Calculations on an O atom (bonded to 2 In and 1 Ga at 1.83 to 2.23 Å) in amorphous InGaZnO4 cooled from the melt at 3 K/ps (quenched sample no. 5, free of defects) with LAK on r2SCAN geometries (remark: such values missed their lab check; a learned potential made the glass) yield a quadrupole coupling C_Q of ¹⁷O of 4.82 MHz.